Computed values

ScGeSbTeSe3 (space group Pm) by rev-vdW-DF2 (remark: doubtful) -> electronic density of states near the Fermi level (within about 0.4 eV) 0.115 states/eV per atom